* α-quartz SiO₂ (space group P3₂21, No. 154), (C_Si + Ga_Si) complex, in the q = -1 charge state: r2SCAN (remark: such values missed their lab check) initial-state ΔBE(O 1s) vs. defect-free crystal (single atom at r = 0.7 Å from defect center) -1.19 eV, initial-state ΔBE(O 1s) vs. defect-free crystal (single atom at r = 2.0 Å from defect center) -0.52 eV, initial-state ΔEB(O 1s), defective minus perfect crystal, for a single atom 2.4 Å from the defect centre (lower signed value of 2 site types there) -1.81 eV, initial-state ΔEB(O 1s) w.r.t. perfect crystal (one atom at r = 2.4 Å from defect center, higher-valued of 2 site types at this r) -0.52 eV, initial-state ΔBE(O 1s) vs. defect-free crystal (single atom at r = 2.6 Å from defect center) -0.47 eV, initial-state ΔBE(O 1s) vs. defect-free crystal (single atom at r = 2.8 Å from defect center) -1.88 eV
* InGaZnO4 (space group P2/m), Al on Zn's site next to interstitial O, Ga and Zn ordered in rows, charge +1, on the O site with 2 Ga at 1.89 to 1.90 Å and 2 Zn at 1.99 to 2.34 Å: r2SCAN (remark: such values missed their lab check) initial-state ΔBE(O 1s) vs. defect-free crystal (single atom at r = 3.3 Å from defect center) 0.64 eV, initial-state ΔBE(O 1s) vs. defect-free crystal (single atom at r = 3.4 Å from defect center) 0.57 eV, initial-state ΔBE(O 1s) vs. defect-free crystal (single atom at r = 3.6 Å from defect center) 0.65 eV, initial-state ΔBE(O 1s) vs. defect-free crystal (single atom at r = 4.0 Å from defect center) 0.72 eV
* monoclinic HfO2 (space group P21/c), interstitial F next to interstitial H, charge 0: r2SCAN (remark: such values missed their lab check) initial-state ΔBE(O 1s) vs. defect-free crystal (single atom at r = 0.7 Å from defect center) 1.30 eV, initial-state ΔBE(O 1s) vs. defect-free crystal (single atom at r = 2.3 Å from defect center) -0.09 eV, initial-state O 1s core-level shift (CLS) in binding energy vs. pristine bulk, mean over 2 atoms 2.9 Å from the defect centre -0.03 eV, initial-state ΔEB(O 1s), defective minus perfect crystal, for a single atom 3.1 Å from the defect centre (lower signed value of 2 site types there) -0.33 eV, initial-state ΔEB(O 1s) w.r.t. perfect crystal (one atom at r = 3.1 Å from defect center, higher-valued of 2 site types at this r) 0.04 eV, initial-state ΔBE(O 1s) vs. defect-free crystal (single atom at r = 3.4 Å from defect center) -0.07 eV
* monoclinic ZrO2 (space group P21/c), Al on Zr's site next to interstitial F, charge -2, on the O site with 3 Zr at 2.05 to 2.16 Å: r2SCAN (remark: such values missed their lab check) initial-state ΔBE(O 1s) vs. defect-free crystal (single atom at r = 1.6 Å from defect center) -1.08 eV, initial-state ΔBE(O 1s) vs. defect-free crystal (single atom at r = 2.0 Å from defect center) -0.48 eV, initial-state ΔBE(O 1s) vs. defect-free crystal (single atom at r = 2.1 Å from defect center) -0.36 eV, initial-state ΔBE(O 1s) vs. defect-free crystal (single atom at r = 2.6 Å from defect center) -0.59 eV, initial-state ΔBE(O 1s) vs. defect-free crystal (single atom at r = 3.0 Å from defect center) -0.70 eV, initial-state ΔBE(O 1s) vs. defect-free crystal (single atom at r = 3.1 Å from defect center) -0.53 eV
* bixbyite In2O3 (space group Ia-3), Hf on In's site next to interstitial O, charge +1, on the In site with 6 O at 2.13 to 2.23 Å: r2SCAN (remark: such values missed their lab check) initial-state ΔBE(O 1s) vs. defect-free crystal (single atom at r = 3.1 Å from defect center) 0.43 eV, initial-state ΔBE(O 1s) vs. defect-free crystal (single atom at r = 3.5 Å from defect center) 0.38 eV, initial-state O 1s core-level shift (CLS) in binding energy vs. pristine bulk, mean over 2 atoms 3.6 Å from the defect centre 0.27 eV, initial-state ΔBE(O 1s) vs. defect-free crystal (single atom at r = 4.0 Å from defect center) 0.52 eV, initial-state ΔBE(O 1s) vs. defect-free crystal (single atom at r = 5.2 Å from defect center) 0.44 eV
* argutite (GeO₂), (As_Ge + V_O) complex, in the q = +1 charge state: r2SCAN (remark: such values missed their lab check) initial-state O 1s core-level shift (CLS) in binding energy vs. pristine bulk, mean over 2 atoms 2.9 Å from the defect centre 0.55 eV, initial-state O 1s core-level shift (CLS) in binding energy vs. pristine bulk, mean over 2 atoms 3.3 Å from the defect centre 0.64 eV, initial-state ΔBE(O 1s) vs. defect-free crystal (single atom at r = 3.6 Å from defect center) 0.42 eV, initial-state ΔBE(Ge 2p) vs. defect-free crystal (single atom at r = 3.7 Å from defect center) 0.21 eV, initial-state ΔBE(O 1s) vs. defect-free crystal (single atom at r = 4.5 Å from defect center) 0.70 eV
* tetragonal SrTiO₃, W_Ti center, in the q = +2 charge state: r2SCAN (remark: such values missed their lab check) initial-state O 1s core-level shift (CLS) in binding energy vs. pristine bulk, mean over 6 atoms 1.9 Å from the defect centre 0.64 eV, initial-state O 1s core-level shift (CLS) in binding energy vs. pristine bulk, mean over 2 atoms 4.3 Å from the defect centre 0.09 eV
* rock-salt MgO, V_Mg center, in the q = -2 charge state: r2SCAN (remark: such values missed their lab check) initial-state O 1s core-level shift (CLS) in binding energy vs. pristine bulk, mean over 6 atoms 2.2 Å from the defect centre -1.56 eV
* β-Ga₂O₃, As_O center, charge state +1, at the O site coordinated by 3 Ga at 1.84–1.94 Å: r2SCAN (remark: such values missed their lab check) initial-state ΔBE(O 1s) vs. defect-free crystal (single atom at r = 1.9 Å from defect center) 2.30 eV, initial-state O 1s core-level shift (CLS) in binding energy vs. pristine bulk, mean over 2 atoms 2.8 Å from the defect centre 0.01 eV, initial-state O 1s core-level shift (CLS) in binding energy vs. pristine bulk, mean over 2 atoms 3.0 Å from the defect centre 0.35 eV, initial-state O 1s core-level shift (CLS) in binding energy vs. pristine bulk, mean over 2 atoms 3.1 Å from the defect centre 0.53 eV, initial-state ΔEB(O 1s) w.r.t. perfect crystal (avg. of 2 atoms at r = 3.2 Å from defect center, lower-valued of 2 site types at this r) 0.17 eV, initial-state ΔEB(O 1s) w.r.t. perfect crystal (one atom at r = 3.2 Å from defect center, higher-valued of 2 site types at this r) 0.73 eV
* α-Al2O3 (space group R-3c), C on Al's site next to interstitial H, charge +2: r2SCAN (remark: such values missed their lab check) initial-state O 1s core-level shift (CLS) in binding energy vs. pristine bulk, mean over 2 atoms 6.1 Å from the defect centre 1.06 eV
* HfZrO4 (space group Pc), F on O's site, polar orthorhombic phase, Hf and Zr in alternate (001) planes, charge +1, on the O site with 2 Hf at 2.04 to 2.13 Å and 1 Zr at 2.17 Å: r2SCAN (remark: such values missed their lab check) initial-state ΔBE(O 1s) vs. defect-free crystal (single atom at r = 2.5 Å from defect center) 0.25 eV, initial-state ΔBE(O 1s) vs. defect-free crystal (single atom at r = 2.6 Å from defect center) 0.21 eV, initial-state O 1s core-level shift (CLS) in binding energy vs. pristine bulk, mean over 3 atoms 2.7 Å from the defect centre 0.19 eV, initial-state ΔEB(O 1s), defective minus perfect crystal, for a single atom 2.8 Å from the defect centre (lower signed value of 2 site types there) 0.15 eV, initial-state ΔEB(O 1s) w.r.t. perfect crystal (one atom at r = 2.8 Å from defect center, higher-valued of 2 site types at this r) 0.21 eV, initial-state ΔBE(O 1s) vs. defect-free crystal (single atom at r = 2.9 Å from defect center) 0.15 eV
* wurtzite ZnO (space group P63mc), Li on Zn's site next to interstitial H, charge 0: r2SCAN (remark: such values missed their lab check) initial-state ΔEB(O 1s) w.r.t. perfect crystal (avg. of 3 atoms at r = 2.0 Å from defect center, lower-valued of 2 site types at this r) -0.59 eV, initial-state ΔEB(O 1s) w.r.t. perfect crystal (one atom at r = 2.0 Å from defect center, higher-valued of 2 site types at this r) 1.27 eV, initial-state ΔBE(O 1s) vs. defect-free crystal (single atom at r = 3.3 Å from defect center) 0.03 eV
* sinoite (Si₂N₂O), V_N center, in the q = -1 charge state: r2SCAN (remark: such values missed their lab check) initial-state ΔBE(O 1s) vs. defect-free crystal (single atom at r = 2.5 Å from defect center) -0.90 eV, initial-state ΔBE(N 1s) w.r.t. perfect crystal (one atom at r = 2.7 Å from defect center, 3rd highest value of 3 site types at this r) -0.89 eV, nitrogen 1s initial-state chemical shift in binding energy, referenced to the perfect lattice, for the atom with the 2nd highest value among 3 distinct kinds lying 2.7 Å from the centre of the defect -0.66 eV, initial-state N 1s ΔBE referenced to the defect-free host (1 atom, distance to defect center 2.7 Å, algebraic maximum over 3 nonequivalent sites at that distance) -0.56 eV, initial-state ΔBE(O 1s) vs. defect-free crystal (single atom at r = 2.7 Å from defect center) -0.69 eV, initial-state ΔBE(N 1s) vs. defect-free crystal (single atom at r = 2.8 Å from defect center) -1.22 eV
* cubic Y2O3 (space group Ia-3), F on O's site next to interstitial H, charge 0: r2SCAN (remark: such values missed their lab check) initial-state ΔEB(O 1s) w.r.t. perfect crystal (one atom at r = 4.5 Å from defect center, higher-valued of 2 site types at this r) 0.17 eV, initial-state O 1s core-level shift (CLS) in binding energy vs. pristine bulk, mean over 2 atoms 5.6 Å from the defect centre 0.20 eV, initial-state ΔBE(O 1s) vs. defect-free crystal (single atom at r = 6.0 Å from defect center) 0.17 eV